Simulation summary

When atomic Ru adsorbed on Ru(0001) precovered with 9.8 CO per nm² (1.02 nm² surface supercell) is calculated with RPBE//rev-vdW-DF2 (remark: the same calculation in rev-vdW-DF2 missed its lab check on clean surfaces), the formation energy against Ru(s) is 1.65 eV and the ΔΔE_ads vs. clean surface (positive = weaker binding) is 0.42 eV.
When a single gas-phase pair of neutral Cr and Pb atoms (pair energy minus the sum of the isolated-atom energies, lowest state found) is calculated with scalar-relativistic r2SCAN (remark: not checked against measurements; lacks spin-orbit coupling, which matters here), the interatomic potential energy U(r) at r = 1 Å is 191.1 eV, the interatomic potential energy U(r) at r = 1.1 Å is 127.7 eV, the interatomic potential energy U(r) at r = 1.2 Å is 85.90 eV, the interatomic potential energy U(r) at r = 1.3 Å is 57.48 eV, the interatomic potential energy U(r) at r = 1.4 Å is 38.16 eV and the interatomic potential energy U(r) at r = 1.5 Å is 24.90 eV.